Calculated properties

trigonal SrGeSeO₆ [P312, No. 149] | rMGGAC | effective mass of electrons 0.61 m_0
monoclinic Ta₂VCo₂Ni [C2/m, No. 12] | PET-OMat-S (machine-learned potential) | heat of formation -0.3 eV/atom